Computed values

1. HfNi2Si2 (I4/mmm), (100) surface, 3.8 Å film: revPBE work function Φ 4.1 eV
2. Ru2Pt (R32), neutral Ru-on-Pt antisite, 24-atom cell: MS2 electronic density of states near the Fermi level (within about 0.4 eV) 1.069 states/eV per atom
3. hexagonal ordered InSe0.5S0.5 (P6_3mc, No. 186): SevenNet-l3i5 (machine-learned potential) (remark: doubtful: it includes the strain energy of another functional's geometry) heat of formation -0.5 eV atom⁻¹
4. tetragonal ordered Ge0.5Si2.5N4 (I-4, No. 82), neutral Si vacancy defect (site 1 of 2), supercell size: 28 atoms, reference: pure elements: r2SCAN meta-GGA (remark: doubtful: it includes the strain energy of another functional's geometry) defect formation enthalpy ΔH_f 10.4 eV
5. orthorhombic ordered Hf0.5Ti0.5Si2(010) surface (Amm2, No. 38), 3.6-Å-thick slab: GGA-PBE electronic density of states near the Fermi level (within about 0.2 eV) 0.904 states/eV per atom
6. monoclinic intermetallic AuCuAl2(100) surface (P2_1/m, No. 11), 12.4-Å-thick slab: GGA-PBEsol (remark: doubtful: the k-mesh, or the interpolation on it, may be too coarse) electronic density of states near the Fermi level (within about 0.2 eV) 0.253 states/eV per atom
7. tetragonal CsTlClI(110) surface (P4mm, No. 99), 14.1-Å-thick slab: GGA-PBE average nearest-neighbor distance ⟨d_NN⟩ 3.196 angstrom, z_max − z_min of the slab's atomic positions 10.56 angstrom, shortest interatomic distance 2.903 angstrom
8. trigonal magnesium mercury zinc sulfide MgHgZn2S4 (P3m1, No. 156): revPBE conduction-band effective mass 0.17 m_0
9. demicheleite-(Br) (BiSBr), Ge on the Bi site, sublattice concentration 1/8: PBE+D3(BJ) net magnetic moment of the simulation cell (spin only) 1 μ_B, maximum site-projected spin moment 0.163 μ_B
10. monoclinic ordered Zr0.2Ti0.8N(100) surface (C2/m, No. 12), 8.8-Å-thick slab: GGA-PBEsol surface energy γ 2.9 J/m²
11. Ge3N4, (0001) slab, thickness ~8 Å, As replacing the outermost N atoms: PBE0@PBE ionization potential 6.7 eV
12. orthorhombic PbGeSSe(100) surface (Pmn2_1, No. 31), 6.0-Å-thick slab: GGA-PBEsol (remark: doubtful: the cell's symmetry or starting geometry may have kept it from a lower structure) surface energy γ 0.4 J/m²